Task: estimate the HSE06 result for Co2IrNi3Ga2 in P-4m2.
Answer: density of states within about 0.2 eV of the Fermi energy 0.308 states/eV per atom, spin polarization ratio near the Fermi energy -24.93 % and maximum spin magnetic moment on a single atom 2.090 Bohr magnetons

Q: What does PBEsol give for V6CrRu in Cmmm?
A: The density of states within about 0.2 eV of the Fermi energy is 1.067 states/eV per atom.

Task: estimate the rev-vdW-DF2 result for VReSe3Te in Pm (-3% (001) biaxial strain, out-of-plane dimension fixed).
Answer: density of states within about 0.2 eV of the Fermi energy 0.404 states/eV per atom, energy relative to the unstrained structure 25.91 meV atom⁻¹ and ⟨σ_∥⟩ (tension positive) -6.798 GPa

Q: What does HSE06 give for Ag5Au2 in I4/mmm (under biaxial strain of -1% in the (100) plane) (remark: doubtful: the k-mesh, or the interpolation on it, may be too coarse)?
A: The density of states within about 0.2 eV of the Fermi energy is 0.193 states/eV per atom.